Relaxed structures from a DFT study of one NH3 molecule in borosilicate glass with four B to 15 Si (modelled as Si30B8O72)

They can include metastable forms, forms that only their symmetry keeps from distorting, and reference structures, such as a clean host or a free molecule. Many lattices were held, and may come from another functional. Learned potentials proposed many of the starting structures, and made any amorphous part.

A cell of the film with one added NH3 (8 B, 3 H, 1 N, 72 O and 30 Si atoms), relaxed in r2SCAN+rVV10:
114
Lattice="11.4489 -0.1005 -0.371 -0.1003 11.3766 -0.0489 -0.3715 -0.049 11.5936" pbc="T T T"
O 6.426 5.373 -0.003
Si 2.611 10.581 0.047
O 10.307 7.067 0.09
O 1.063 5.569 0.246
Si 4.931 8.905 0.324
O 7.047 2.204 0.392
Si 10.116 8.583 0.635
O 4.118 10.274 0.593
O 6.463 8.881 0.811
O 4.074 7.678 0.933
O 8.855 4.714 0.965
B 1.082 4.551 1.147
O 2.217 3.829 1.34
Si 7.348 5.212 1.305
O 1.756 11.063 1.332
O 4.62 2.835 1.47
Si 6.215 2.604 1.712
O 8.935 8.62 1.724
O -0.04 4.208 1.833
O -0.002 9.187 1.756
Si 9.902 3.996 1.975
O 7.301 6.638 2.048
Si 7.398 8.266 1.978
O 11.039 0.257 2.1
O 4.229 5.382 2.089
Si 3.599 3.89 2.151
O 9.645 2.436 2.313
O 6.762 4.042 2.26
Si 3.724 6.905 2.294
Si 0.603 10.564 2.352
O 2.125 6.878 2.6
O 6.386 1.464 2.832
Si 10.459 1.315 3.17
O 9.663 4.779 3.373
O 6.898 8.877 3.356
O 4.438 7.587 3.545
O 3.328 3.576 3.722
B 10.174 5.882 3.944
H 6.306 6.08 3.895
O -0.122 6.549 3.865
O 1.071 10.263 3.87
Si 1.455 6.824 4.078
O 4.658 9.938 4.082
O 9.448 0.589 4.191
Si 5.585 8.541 4.275
Si 5.951 1.457 4.388
O 0.215 2.066 4.433
O 4.5 0.834 4.697
N 6.368 6.706 4.698
O 5.989 2.993 4.902
O 2.166 5.657 4.926
O 1.646 8.204 4.875
B 0.927 9.365 4.891
B 4.191 10.864 4.928
O 9.499 6.373 5.046
H 7.351 6.722 4.981
Si 2.945 4.264 5.14
O 7.054 0.66 5.245
H 5.833 6.269 5.447
Si 8.614 0.9 5.538
O 6.036 8.943 5.793
Si 1.002 2.013 5.86
O 0.073 9.592 5.944
O 1.867 0.677 5.998
O 2.001 3.269 5.967
O 4.28 4.559 6.032
O 8.931 2.42 6.058
O 3.553 10.574 6.125
Si 5.619 3.671 6.308
O 10.707 4.439 6.362
Si 10.153 5.953 6.483
O 8.898 11.248 6.64
O 6.821 4.658 6.744
B 2.752 0.017 6.797
Si 10.173 3.005 6.938
O -0.038 2.086 7.105
O -0.145 7.148 7.125
Si 6.143 8.581 7.32
Si -0.307 8.766 7.299
O 5.373 2.539 7.438
O 9.6 8.917 7.364
O 6.824 7.141 7.538
O 9.034 5.897 7.626
Si 7.456 5.712 7.794
Si 8.657 10.171 7.79
O 4.64 8.373 7.872
O 7.121 9.678 8.012
O 2.639 0.095 8.154
O 9.729 3.122 8.477
O 0.671 9.224 8.5
Si 5.408 2.233 9.031
O 9.112 10.902 9.149
O 2.516 7.497 9.211
Si 4.111 7.647 9.208
O 7.164 5.165 9.28
B 3.119 0.496 9.354
O 6.87 1.664 9.448
O 4.732 6.173 9.438
O 4.299 1.167 9.453
B 9.554 3.618 9.741
Si 1.2 8.287 9.713
O 5.091 3.617 9.816
Si 5.73 5.074 10.047
O 0.039 7.203 10.008
O 10.044 4.849 10.084
O 4.626 8.667 10.331
O 2.41 0.245 10.505
B 8.911 10.692 10.481
O 8.914 2.819 10.659
Si 10.861 6.087 10.72
Si 7.729 1.718 10.83
O 1.554 9.187 11.01
O 9.381 9.532 11.015
O 8.361 0.278 11.257
